Computed values

- polar o-Hf0.5Zr0.5O2 with 6.25% of the cations replaced by Al and 1.56% of the O sites left vacant as compensation, (111) film at -2% biaxial strain, one quasi-random Hf15Zr15Al2O63 cell: r2SCAN+rVV10 (remark: the polar phase is strongly distorted) effective coordination number of Al 4.3, average first-shell bond length of Al 1.839 Å, effective coordination number of Hf 6.4, average first-shell bond length of Hf 2.113 Å, effective coordination number of Zr 6.5, average first-shell bond length of Zr 2.130 Å
- clean TiN(100), TiCl4 adsorbed on a full inhibitor layer of bis(dimethylamino)dimethylsilane (bound by SiMe2(NMe2)2 → SiC4H12N* + C2H6N*; 1.1 per nm²), 1.78 nm² cell, gas at 10 Pa: transition-state theory on optB88-vdW//r2SCAN+rVV10 (remark: not checked against measurements; with estimated vibrations) log10 θ_mol,eq (fractional, non-reactive) at 250 °C 0.0
- gaseous IrHF2⁺, quartet, cation of: difluorohydridoiridium: ωB97M-V//ωB97X-D3(BJ) (remark: the doublet is spin-contaminated, so the true gap may differ much) ΔE_el(quartet → doublet) 0.34 eV
- the reaction RhCl(PF3)2* → RhCl(PF3)* + PF3* on Rh(111) precovered with 5.1 H per nm², 1.57 nm² cell: r2SCAN+rVV10//rev-vdW-DF2 (remark: the same calculation in rev-vdW-DF2 missed its lab check on clean surfaces' barriers; it may split as it lands; the slab's lower magnetic state isn't used) activation energy from the adsorbed reactant 0.31 eV
- RuO3* → RuO2* + O* on the Al-terminated RuAl(100) surface: r2SCAN+rVV10//rev-vdW-DF2 (remark: the same calculation in rev-vdW-DF2 missed its lab check) activation energy from the adsorbed reactant 0.31 eV, energy of the activated complex relative to the reactant in the gas phase -6.59 eV
- HF-covered GaAs(110) (4.4 HF/nm², initially bare), 1.35 nm² cell: r2SCAN+rVV10 (remark: from a provisional projection) mean ICOHP of the intact As–Ga back bonds before modification, for surface As bonded to 1 H of the added atoms -5.25 eV, mean ICOHP of the intact As–Ga back bonds after modification, for surface As bonded to 1 added H -5.06 eV
- methylated a-SiO2 slab modeling SiOCH, bearing 2.8 Si-CH3 groups and 1.4 OH groups per nm², reaction OH* + ethanedithiol → C2H5S2* + H2O (ethanedithiol = 1,2-ethanedithiol), 1.45 nm² cell: optB88-vdW//r2SCAN+rVV10 (remark: not checked against measurements; one patch of a glass that a learned potential made; the slab may have a lower form) reaction energy to the adsorbed products, relative to the separated reactants -0.16 eV, overall reaction energy, separated reactants to separated products 0.10 eV, reaction energy for desorption of the gaseous product 0.26 eV
- gas-phase dissociative ionization e⁻ + HfF(NMe2)3 → HfF(NMe2)2⁺ + NMe2 + 2 e⁻: ωB97M-V//ωB97X-D3(BJ) (remark: not checked against measurements) thermodynamic threshold (T = 0 K) 10.08 eV
- a Ge dangling bond (backed by three Si) near the interface of SiO2 on relaxed Si0.75Ge0.25(001), 0.6 Å into the Si0.75Ge0.25 from interface 2: HSE06 hybrid DFT (remark: one site in one model) total spin moment in charge state 0 1 Bohr magnetons, d(Ge–Si), shortest bond of the Ge atom, q = 0 2.402 Å, IAO partial charge on Ge (charge state 0) -0.12 e, maximum Hirshfeld spin moment on a single atom (Ge), charge state 0 0.59 Bohr magnetons
- amorphous Al2O3 with 7.2×10¹⁴ OH/cm², reaction O-H* + MoO2Cl2 → O-MoO2Cl* + HCl at a full inhibitor layer of hexamethyldisilazane (bound by SiMe3(NHSiMe3) + H* → SiC3H9* + SiC3H11N; 2.7 per nm²), 1.11 nm² cell: HSE06-D3(BJ)//r2SCAN+rVV10 (remark: not checked against measurements; from a constrained structure, not a true saddle; one patch of a glass that a learned potential made; the products lie above the transition state; the slab has a lower form) transition-state energy referenced to the reactants at infinite separation -0.20 eV
- an isolated pair of neutral Cs and Tl atoms, lowest electronic state found, spin-unrestricted: scalar-relativistic r2SCAN expectation value of the S² operator with the atoms 1.5 Å apart 2.01, expectation value of the S² operator with the atoms 1.6 Å apart 2.01, expectation value of the S² operator with the atoms 1.8 Å apart 2.01, expectation value of the S² operator with the atoms 2 Å apart 2.01, expectation value of the S² operator with the atoms 2.2 Å apart 2.01, expectation value of the S² operator with the atoms 2.4 Å apart 2.01
- [Zn(P2O7)(H2O)4]²⁻ dianion in the aqueous phase, octahedral, singlet, ligand bound by 2 phosphoryl O; ligand, in any protonation state: pyrophosphate: B3LYP-D4/C-PCM with no outer waters O–H distance for the bond involving the most positive hydrogen atom 0.971 Å, zero-point vibrational energy 336.9 kJ mol⁻¹, zinc coordination number (CN) 6